DFT results

## AlSb (Cmc21), neutral Al vacancy, under -1% of biaxial strain in the (10-10) plane, 32-atom cell, Sb-rich
PET-OMat-S+D3(BJ) (machine-learned potential) results
formation energy: 2.34 eV

## Al2GaP2As (P3m1), (11-20) surface, 3.9 Å film
SCAN results
calculated smallest direct gap: 2.466 eV